Hf-doped MgZnO2 (Pmc2₁), 12.5% Hf_Zn, 2.6×10²¹ cm⁻³, long-range-ordered alloy, regularly spaced neutral dopants, constrained to the pristine r2SCAN cell, no SO coupling by DFT-r2SCAN (remark: not checked against measurements) → theoretical band gap of the pristine host 2.657 eV